First-principles data

Compound & System & Theory & Remark & Energy change on moving the solute from a substitutional site in bulk Cu to the segregation site [eV] \\
\hline
fcc Cu symmetric tilt Σ5 (310)/[001] GB with Ca solute & substituting on the most open Cu site, one solute atom per 0.81 nm² & r2SCAN & this method missed its lab check & -2.08 \\